DFT results

Q: What does r2SCAN meta-GGA give for Cs2BeMoO4 (space group #82)?
A: The density is 5.30 g/cm³ and the cohesive energy is 4.73 eV/atom.

Task: estimate the r2SCAN meta-GGA result for LiBC2O6 (space group C2).
Answer: density 2.15 g/cm³, energy above competing phases 25 meV/atom and cohesive energy 5.81 eV/atom

Q: What does r2SCAN meta-GGA give for Sr4Sn5W2O12 (space group #148) (no spin)?
A: The density is 6.04 g/cm³, the cohesive energy is 5.36 eV/atom and the states at Fermi level is 0.12 per eV per atom.

Q: What does r2SCAN+rVV10 give for LaYNi2Te5 (space group #10)?
A: The density is 7.12 g/cm³, the energy above competing phases is 186 meV/atom, the cohesive energy is 4.33 eV/atom and the states at Fermi level is 0.45 per eV per atom.

Task: estimate the r2SCAN meta-GGA result for Pd5Te (space group #12).
Answer: density 11.25 g/cm³, energy above competing phases -16 meV/atom, cohesive energy 4.00 eV/atom and states at Fermi level 0.52 per eV per atom

Task: estimate the r2SCAN meta-GGA result for zinc-blende CrS.
Answer: density 3.34 g/cm³, energy above competing phases 197 meV/atom, cohesive energy 3.92 eV/atom and states at Fermi level 0.65 per eV per atom
Experimentally, CrS (monoclinic, C2/c) has a density of 4.14 g/cm³. Experimentally, CrS (phase not stated) has a cohesive energy of 824 kJ/mol, or 4.27 eV per atom (heats of formation).

Task: estimate the r2SCAN meta-GGA result for Ti2Si5 (space group #115).
Answer: density 3.74 g/cm³, energy above competing phases 44 meV/atom, cohesive energy 5.10 eV/atom and states at Fermi level 0.26 per eV per atom

Task: estimate the r2SCAN+rVV10 result for CoInIrS4 (space group #91).
Answer: density 6.17 g/cm³, energy above competing phases 54 meV/atom and cohesive energy 4.49 eV/atom

Q: What does r2SCAN meta-GGA give for Y2RuO5 (space group P42/m)?
A: The density is 5.58 g/cm³, the energy above competing phases is 71 meV/atom and the cohesive energy is 6.43 eV/atom.

Task: estimate the DFT (PBEsol) result for LiMgSc5V2N8 (space group #156).
Answer: density 4.52 g/cm³, energy above competing phases 108 meV/atom and states at Fermi level 0.20 per eV per atom

Task: estimate the r2SCAN+rVV10 result for Fe2CuAuP2 (space group #99).
Answer: density 9.43 g/cm³, energy above competing phases 239 meV/atom, cohesive energy 4.25 eV/atom and states at Fermi level 0.24 per eV per atom

Task: estimate the r2SCAN+rVV10 result for ZnCrTe2 (space group #122).
Answer: density 5.32 g/cm³, energy above competing phases 163 meV/atom, cohesive energy 2.91 eV/atom and states at Fermi level 0.35 per eV per atom